Simulation summary

According to r2SCAN+rVV10, ordered Pb3I1.5Br5.5 [C2/m, No. 12] has a formation energy per atom of -0.89 eV per atom.